Calculations on L12 NbRh3 with PET-OMat-S (machine-learned potential) yield a GH of 136.0 GPa, a Hill-averaged Young's modulus of 343.1 GPa, a C11 of 367.1 GPa, a C12 of 176.3 GPa, a C44 of 172.5 GPa and a ν (Hill average) of 0.262.
With PBE, we obtain for rhombohedral W3MoO12 in R-3 a GH of 114.9 GPa, a Hill-averaged Young's modulus of 282.1 GPa, a C11 of 319.2 GPa, a C12 of 70.38 GPa and a C13 of 127.8 GPa.